First-principles data

Q: What does r²SCAN give for Zr12Ta8C20N (R3m, No. 160) (ISPIN = 1)?
A: The energy of formation is -0.8 eV/atom.

Task: estimate the r²SCAN+rVV10 result for HfTa2C (Cmmm).
Answer: energy of formation -0.5 eV/atom

Task: estimate the r²SCAN+rVV10 result for LaGaTe2 (Cmcm).
Answer: energy of formation -1.2 eV/atom

Measurements on W5Si3 (I4/mcm) find a formation enthalpy of -0.1752 eV/atom (tetragonal).
Q: What does r²SCAN give for tetragonal pentatungsten trisilicide?
A: The energy of formation is -0.2 eV/atom.

Q: What does r²SCAN+U give for NaSrFeF6 (P212121, No. 19)?
A: The energy of formation is -3.3 eV/atom.

Q: What does r²SCAN give for ZrTc (Pm-3m, No. 221)?
A: The energy of formation is -0.4 eV/atom.

Q: What does r²SCAN+rVV10 give for TlBi2 (P6/mmm, No. 191)?
A: The energy of formation is 0.0 eV/atom.

Task: estimate the r²SCAN result for Sc3AlC2 (P63/mmc, No. 194).
Answer: energy of formation -0.5 eV/atom